First-principles data

crystal & system & functional & isotropic ¹⁷O hyperfine coupling a [MHz] & axial ¹⁷O hyperfine coupling b (A∥ = a + 2b) [MHz] & quadrupole coupling eQVzz/h of ¹⁷O [MHz] & field-gradient asymmetry η & net spin on the atom (in its Voronoi cell) [electrons] & net s spin on the atom (in its PAW sphere) [electrons] \\
\hline
monoclinic HfO$_{2}$ & gold substitutional on hafnium, charge +2, spin 1/2, about C1 symmetry, nucleus: O with 1 Au at 2.01 Å and 2 Hf at 2.16 to 2.22 Å, 2.64 Å from the atom with the most spin & HSE06 hybrid DFT & -5.78 & -5.82 & -11.1 & 0.39 & 0.032 & 0.001 \\